Ta-for-Ni substitution at the Σ5 (310)[001] symmetric tilt grain boundary in NiAl of CsCl type, one impurity atom per 0.78 nm² by RPBE (remark: not checked against measurements) => segregation energy from a substitutional site in bulk NiAl (negative if bound) (most stable site) -1.83 eV